| Crystal | Symmetry | Case | Method | Remark | Result |
|---|---|---|---|---|---|
| fluorinated m-HfO₂(-111) with 18.3 F/nm² | - | etch step *HfF4 + *O + HF(g) + HF(g) → *HfF4-F + *O-H + HF(g) (HF splitting its H-F bond over HfF4 and O, with a second HF as the proton's relay), initial first coordination shell of one Hf: O at 1.96, 1.98, 2.22 Å and F at 2.01, 2.05, 2.14, 2.34 Å, in-plane cell area 1.31 nm² | r2SCAN+rVV10 | not checked against measurements; the product is barely a minimum; the surface is metastable, as it has a lower form | reverse barrier from the adsorbed products 0.01 eV |
| wurtzite GaN | P6₃mc | Ge_Ga-Sc_Ga associate, charge +1, atom: N with 1 Ge at 1.86 Å, 2 Ga at 1.97 to 1.98 Å and 1 Sc at 2.10 Å, 1.9 Å from the defect | r2SCAN ΔSCF | such values missed their lab check | N 1s core-level shift (CLS) referenced to the ideal bulk crystal 0.56 eV; initial-state term of ΔEB(N 1s) (defective minus perfect crystal) 0.50 eV; ΔEB(N 1s) due to final-state effects (vs. the pristine host) 0.06 eV |
| elementary step H₂O₂* → OOH* + H* on C₆H₆-covered Mo(110) with 1.7 preadsorbed C₆H₆ per nm² | - | slab area 1.75 × 10⁻¹⁴ cm² per cell | r2SCAN+rVV10//rev-vdW-DF2 | the same calculation in rev-vdW-DF2 missed its lab check on clean surfaces' barriers; only an estimate, as no saddle converged; a reactant or product has no intact minimum | transition-state energy relative to the gas-phase reactant -0.72 eV |
| amorphous In-Ga-Zn oxide (In:Ga:Zn = 2:1:2) | - | O atom (neighbours Zn at 1.97 Å (which has 4 O), In at 2.05 Å (4 O), In at 2.17 Å (6 O), Zn at 2.44 Å (5 O); 2.22 Å from the defect) at an O vacancy (charge +2; the missing O was bonded to 2 In, 1 Ga and 1 Zn; nearest metals Zn at 2.0 Å, Ga at 2.5 Å, In at 2.6 Å, In at 2.7 Å and Ga at 2.8 Å) | r2SCAN | not checked against measurements; a learned potential made the glass; without the cell's charged background, about 0.2 eV higher per unit of positive charge; with the core hole its sign may differ | initial-state contribution to the O 1s binding energy shift from the average over O atoms in the defect-free film 0.08 eV; initial-state ΔBE(O 1s) vs. the same atom without the defect 0.71 eV |
| elementary step HfBr₂* → HfBr* + Br* on the Si-terminated (210) surface of HfSi (cell with b < c < a) | - | - | r2SCAN+rVV10//rev-vdW-DF2 | the same calculation in rev-vdW-DF2 missed its lab check | ETS − EIS, with the adsorbed reactant as initial state 1.24 eV |
| gaseous ScH(NMe2)2 | - | name: bis(dimethylamido)hydridoscandium | binary-encounter-Bethe (BEB) theory on Hartree-Fock orbitals with an ωB97M-V threshold | not checked against measurements | ionization rate constant Kiz for Maxwellian electrons at Te = 2 eV 8e-16 m³/s; ionization rate constant Kiz for Maxwellian electrons at Te = 3 eV 5.2e-15 m³/s; ionization rate constant Kiz for Maxwellian electrons at Te = 5 eV 3e-14 m³/s; ionization rate constant Kiz for Maxwellian electrons at Te = 10 eV 1.4e-13 m³/s |
| interstitial O in amorphous In-Zn oxide (In:Zn = 1:2) | - | charge -2, as an oxide ion, with O bonded to Zn at 2.01 Å, Zn at 2.02 Å, In at 2.16 Å, In at 2.21 Å | r2SCAN | a learned potential made the glass | harmonic frequency of the defect's highest localized mode with the host clamped 551 1/cm; Bader charge on that O atom -1.30 e |
| amorphous InGaZnO_x (In/Ga/Zn molar ratio 4/1/1) | - | O atom (bonded to 3 In and 1 Zn at 2.04 to 2.19 Å), defect-free, melt-quenched sample 7 | r2SCAN | such values missed their lab check; a learned potential made the glass | C_Q (e²qQ/h) of ¹⁷O -2.10 MHz; asymmetry parameter η of the electric field gradient tensor 0.45 |